At the HISS level, V_O defect in amorphous InGaZnO$_4$ with a low density of 5.24 g/cm³ (number of atoms: 168, sample index: 8) (remark: a learned potential made the glass; not checked against measurements; corrected for the glass's own relaxation) shows a thermodynamic (+2/0) level measured downwards from the conduction band minimum, with the site optimized separately for each charge state of 0.20 eV.